We ran r2SCAN+rVV10 on CsBr₂F [P4/mmm] and found that its density is 4.03 g/cm³, its energy above competing phases is -6 meV/atom and its cohesive energy is 2.67 eV/atom. We ran r2SCAN on Ru₄ThY [F4̄3m] and found that its density is 11.06 g/cm³, its energy above competing phases is 51 meV/atom, its cohesive energy is 6.16 eV/atom and its states at Fermi level is 0.54 per eV per atom. When TlKO [C2/m] is calculated with r2SCAN+rVV10, the density is 6.33 g/cm³, the energy above competing phases is -95 meV/atom and the cohesive energy is 3.17 eV/atom. We ran r2SCAN on TiGe [Pnma] and found that its density is 6.28 g/cm³, its cohesive energy is 4.91 eV/atom and its states at Fermi level is 0.217 per eV per atom. When TiGe (orthorhombic, Pmm2) is measured, the density is 5.86 g/cm³.